With PET-OMat-S (machine-learned potential), we obtain for a neutral aluminum vacancy in Ga<sub>3</sub>AlP<sub>2</sub>Sb<sub>2</sub> [#5] (32-site supercell, all Δμ = 0 relative to the elemental phases) a defect formation energy of 2.77 eV. Calculations on a neutral platinum antisite on the niobium site (next to 10 Nb and 4 Pt) in intermetallic Nb<sub>4</sub>Pt [#69] (35-atom cell, Nb-rich growth conditions) with DFT (r2SCAN) yield a defect formation energy of 0.50 eV. Calculations on a neutral indium vacancy (site 4 of 6) in In<sub>3</sub>NP<sub>2</sub> [#156] (36-site supercell, all Δμ = 0 relative to the elemental phases) with DFT (LDA) (remark: doubtful: it includes the strain energy of another functional's geometry) yield a defect formation energy of 3.68 eV. With DFT (r2SCAN), we obtain for a neutral aluminum antisite on the rhodium site in intermetallic W<sub>2</sub>RhAl<sub>5</sub> [#123] (32-site supercell, all Δμ = 0 relative to the elemental phases) (remark: doubtful) a defect formation energy of -0.98 eV. With PET-OMAD-S (machine-learned potential), we obtain for a neutral Ge vacancy (4-fold site) in Sr2Cu4AlGe3 [P-4m2] (30-atom cell, from the pure elements) a defect formation energy of 2.16 eV. Calculations on a neutral Ti vacancy (site 3 of 3) in Ti3Ta2Nb2Ru7 [Pm] (28-atom cell, from the pure elements) with r2SCAN+D3(BJ)-ATM yield a defect formation energy of 3.32 eV. Calculations on a neutral platinum antisite on the silicon site (site 2 of 3) in calcium ruthenium platinum silicide Ca<sub>2</sub>RuPt<sub>3</sub>Si<sub>4</sub> [#115] (30-site supercell, all Δμ = 0 relative to the elemental phases) with MS-B86bl (remark: doubtful: it includes the strain energy of another functional's geometry) yield a defect formation energy of 0.87 eV. With DFT (PBEsol), we obtain for a neutral bromine antisite on the palladium site in thallium palladium bromide Tl<sub>2</sub>PdBr<sub>4</sub> [#123] (28-site supercell, all Δμ = 0 relative to the elemental phases) (remark: doubtful: it includes the strain energy of another functional's geometry) a defect formation energy of 1.16 eV.